Simulation summary

Crystal, Space group, Functional, Result
tetragonal BaSrCa2Sb2O, No. 107, r²SCAN+rVV10, rigidity modulus 31.2 GPa; E-modulus 76.4 GPa; Poisson's ratio σ 0.23; calculated density 4.65 g/cm3; K 45.8 GPa; universal anisotropy index (5G_V/G_R + K_V/K_R − 6) 0.48
trigonal PdS2O6F2, No. 147, HSE06 hybrid DFT, "calculated smallest direct band-gap energy E_g,dir 4.28 eV"
PuOCl2, Immm, r²SCAN+rVV10, in-plane electron effective mass 2.3 m0; electron effective mass m_n* (density of states) 7.0 m0; conduction band effective density of states N_c at room temperature 4.6e+20 per cm³; E(next same-spin CB) − E(lowest CB) 0.08 eV; energy of the opposite-spin conduction band minimum above the CBM 1.35 eV; hole effective mass 2.1 m0
rhombohedral K4NdAc3S8, No. 166, r²SCAN+rVV10, nearest-neighbour Nd–S distance 2.90 Å; nearest-neighbour Ac–S distance 2.98 Å; nearest-neighbour K–S distance 3.23 Å